Calculated properties

Formula & Symmetry & Case & Theory & Result \\
\hline
aluminium nitride & - & Be–Y defect pair (BeAl–YAl), charge 0, spin 1/2, about C1 symmetry, nucleus: N with 1 Be at 1.83 Å, 2 Al at 1.92 to 1.94 Å and 1 Y at 2.19 Å, with the most spin & DD-PBE0 on HSE06 geometries & a$_{iso}$(¹⁴N) 33.4 MHz; ¹⁴N anisotropic hyperfine constant b (A∥ = a + 2b) 32.5 MHz; quadrupolar coupling constant C$_Q$ for nitrogen-14 4.67 MHz; spin density integrated over the atom's Voronoi cell 0.683 electrons \\
h-BN & P63/mmc & Al on B's site next to N on B's site, at the measured lattice, charge +1, spin 1/2, about C1 symmetry, nucleus: N with 3 B at 1.42 to 1.45 Å, 2.89 Å from the atom with the most spin & DFT-HSE06 & a$_{iso}$(¹⁴N) 1.20 MHz; ¹⁴N anisotropic hyperfine constant b (A∥ = a + 2b) 1.62 MHz; quadrupolar coupling constant C$_Q$ for nitrogen-14 -0.22 MHz; η$_Q$ 0.89; spin density integrated over the atom's Voronoi cell 0.029 electrons; site-projected net spin of s character (PAW sphere) 0.001 electrons \\
gallium mononitride & - & Cd–F defect pair (Cd$_{\mathrm{Ga}}$–F$_{\mathrm{i}}$), charge -1, spin 1/2, about C1 symmetry, nucleus: N with 4 Ga at 1.94 to 1.96 Å, 2.78 Å from the atom with the most spin & DD-PBE0 on HSE06 geometries & a$_{iso}$(¹⁴N) 10.6 MHz; ¹⁴N anisotropic hyperfine constant b (A∥ = a + 2b) 4.83 MHz; quadrupolar coupling constant C$_Q$ for nitrogen-14 0.21 MHz; spin density integrated over the atom's Voronoi cell 0.089 electrons \\